monoclinic ScTi₅N₃ (C2/m) by DFT (r2SCAN) -> magnetic moment 0.00 μB/atom
Cs3Y2I9 (P63/mmc) by DFT (r2SCAN) -> magnetic moment 0.00 μB/atom
rhombohedral RaAcS₂ (R3̄m) by DFT (PBEsol) -> magnetic moment 0.00 μB/atom
tetragonal Li₂MnSnO₄ (P4₁22) by r2SCAN+U -> magnetic moment 0.00 μB/atom
HfZr2O6 (P21/c) by hybrid DFT (HSE06) -> magnetic moment 0.00 μB/atom
cubic Mg₄Rh₇Ge₆ (Im3̄m) by DFT (PBEsol) -> magnetic moment 0.00 μB/atom
monoclinic Na₇GdBe₈GaO₄(AsO₄)₇ (C2) by DFT (r2SCAN) (remark: the magnetic order is undecided) -> magnetic moment 0.12 μB/atom
monoclinic Ir₈Ge₇B (Pm) by DFT (r2SCAN) -> magnetic moment 0.00 μB/atom
trigonal Zr₂SbN₂ (P3̄m1) by DFT (PBEsol) -> magnetic moment 0.00 μB/atom
tetragonal Nb₅MoSb₂ (P4̄m2) by DFT (r2SCAN) -> magnetic moment 0.00 μB/atom
cubic TiCu₂₄Al₇ (Fm3̄m) by DFT (r2SCAN) -> magnetic moment 0.00 μB/atom
monoclinic Rb₃PbLa₄Ta₅O₂₁ (P2₁/m) by DFT (r2SCAN) -> magnetic moment 0.00 μB/atom
PbHfS3 (Pnma) by r2SCAN+rVV10 -> magnetic moment 0.00 μB/atom
Nb31WGe15B (Cm) by DFT (r2SCAN) -> magnetic moment 0.00 μB/atom
orthorhombic ScZrN₂ (Cmmm) by DFT (PBEsol) -> magnetic moment 0.00 μB/atom
monoclinic VAl₄ (Cm) by DFT (r2SCAN) -> magnetic moment 0.00 μB/atom
LiVMoS4 (Pmma) by hybrid DFT (HSE06) -> magnetic moment 0.00 μB/atom
tetragonal Sr₂TaVO₆ (I4/m) by r2SCAN+U -> magnetic moment 0.00 μB/atom
monoclinic NiAl₅O₉ (Cc) by r2SCAN+U (remark: the magnetic order is undecided) -> magnetic moment 0.07 μB/atom
Ge2Se3S (I41/acd) by r2SCAN+rVV10 -> magnetic moment 0.00 μB/atom
CsCeZnSe2S (Cmcm) by DFT (r2SCAN) -> magnetic moment 0.00 μB/atom
tetragonal Zn₂NiO₄ (P4₁22) by DFT (r2SCAN) -> magnetic moment 0.00 μB/atom
Rb2Mg2(SO4)3 (P213) by DFT (r2SCAN) -> magnetic moment 0.00 μB/atom
h-BN-type zinc oxide by hybrid DFT (HSE06) -> magnetic moment 0.00 μB/atom [measured: ZnO (P63mc): saturation moment per atom = 0.0045 μB (298 K, defect-induced magnetism, 480 nm thick film, maximum versus thickness; bulk is diamagnetic, SQUID magnetometry)]